First-principles data

At the vdW-DF-cx level, a neutral Ni vacancy (V(Ni)) (next to 3 P) in La₂Ni₂AsP in P6̄m2 (24 atoms per supercell, pure elements as reference) (remark: doubtful: it includes the strain energy of another functional's geometry) shows an energy of formation of 1.01 eV. At the PET-OMat-S (machine-learned potential) level, a neutral Se vacancy (V(Se)) in Pb₄S₃Se in Cmmm (32 atoms per supercell, pure elements as reference) shows an energy of formation of 2.26 eV. According to PBEsol, a neutral Ca vacancy (next to 4 Ca and 11 Ga) in Ca3Ga5 in P21/m (32-atom cell, Ga-rich) has an energy of formation of 1.04 eV. At the PBEsol level, a neutral Ti vacancy (V(Ti)) (next to 9 Ti and 5 Zn) in Ti₃RhZn₂ in P4mm (24 atoms per supercell, pure elements as reference) shows an energy of formation of 2.71 eV. At the r2SCAN+rVV10 level, a neutral Pd-on-W antisite defect (Pd(W)) in WPd₂ in Immm (27-atom cell, Pd-rich growth conditions) shows an energy of formation of -0.01 eV. According to HSE06, the neutral Ca self-interstitial (Caᵢ) in Ca₂Pt₃AlGe₄ in P4̄m2 (30 atoms per supercell, pure elements as reference) (remark: doubtful: it includes the strain energy of another functional's geometry) has an energy of formation of 2.64 eV. According to HSE06, a neutral Si interstitial in ZrTiCu2Si4 in P4mm (32-atom cell, from the pure elements) (remark: doubtful: it includes the strain energy of another functional's geometry) has an energy of formation of 0.89 eV. According to PBEsol, a neutral As vacancy (next to 1 Al and 3 In) in In2AlAs3 in P21 (48-atom cell, from the pure elements) has an energy of formation of 2.68 eV. According to r2SCAN+SOC, a neutral La-on-Ba antisite in BaCa2LaNi in P4/mmm (30-atom cell, from the pure elements) has an energy of formation of 0.31 eV. According to r2SCAN+SOC, a neutral Al-on-Cu antisite defect (Al(Cu)) in PtAgCuAl₃ in Pmm2 (24 atoms per supercell, pure elements as reference) has an energy of formation of 0.30 eV. According to r2SCAN+SOC, a neutral Ti vacancy (V(Ti)) (site 3 of 3) in Ti₃Nb₂CN₄ in I4mm (50 atoms per supercell, pure elements as reference) (remark: doubtful: it includes the strain energy of another functional's geometry) has an energy of formation of 2.66 eV. At the PBEsol level, a neutral Al vacancy (site 4 of 5) in Ti3CoAl8 in P2/m (24-atom cell, from the pure elements) shows an energy of formation of 2.62 eV. At the SevenNet-0 (machine-learned potential) level, a neutral Mo-on-Se antisite (site 9 of 10) in Ta3MoVSe10 in R3m (45-atom cell, from the pure elements) (remark: doubtful: it includes the strain energy of another functional's geometry) shows an energy of formation of 2.99 eV. According to r2SCAN+SOC, a neutral Y-on-Ag antisite defect (Y(Ag)) in SrY₂Ag₂Al₇ in C2/m (36 atoms per supercell, pure elements as reference) (remark: doubtful: it includes the strain energy of another functional's geometry) has an energy of formation of 1.33 eV. At the LDA level, a neutral H interstitial (Hᵢ) in BaPdN in P4₂/mmc (24 atoms per supercell, pure elements as reference) (remark: doubtful: it includes the strain energy of another functional's geometry) shows an energy of formation of -0.09 eV. At the PET-OMAD-S (machine-learned potential) level, a neutral Sb vacancy (V(Sb)) in Y₈SnSb₃Te₄ in R3̄m (32 atoms per supercell, pure elements as reference) shows an energy of formation of 3.46 eV. According to PBEsol, a neutral W-on-Ge antisite defect (W(Ge)) (next to 9 Mo and 1 W) in WMo₉Ge₆ in C2 (32 atoms per supercell, pure elements as reference) has an energy of formation of 1.28 eV. According to r2SCAN, a neutral Zn-on-Te antisite defect (Zn(Te)) (next to 4 Zn) in HgZn₃STe₃ in P3m1 (32 atoms per supercell, pure elements as reference) (remark: doubtful) has an energy of formation of 3.43 eV. At the PET-OMAD-S (machine-learned potential) level, a neutral Hf vacancy (Vac(Hf)) in VHfNbC₃ in P3m1 (24 atoms per supercell, pure elements as reference) shows an energy of formation of 6.79 eV. At the mBEEF level, a neutral Al-on-Ti antisite defect (Al(Ti)) (site 2 of 3) in Ti₅Al₂N₃ in R3̄m (40 atoms per supercell, pure elements as reference) (remark: doubtful: it includes the strain energy of another functional's geometry) shows an energy of formation of 1.91 eV. According to PBEsol, a neutral Au interstitial in ZrAuGe2 in C2/m (32-atom cell, from the pure elements) has an energy of formation of 1.61 eV. According to optPBE-vdW, a neutral Co vacancy (V(Co)) in Co₂Pt₅Ni₅ in C2/m (36 atoms per supercell, pure elements as reference) (remark: doubtful: it includes the strain energy of another functional's geometry) has an energy of formation of 1.25 eV. According to r2SCAN+D4, a neutral Te vacancy (V(Te)) (site 4 of 6) in Cd₄Zn₃SeTe₆ in R3m (42 atoms per supercell, pure elements as reference) has an energy of formation of 2.65 eV. According to PBEsol, a neutral Sb vacancy (V(Sb)) (site 4 of 4) in InAlAsSb in Cm (32 atoms per supercell, pure elements as reference) has an energy of formation of 2.05 eV.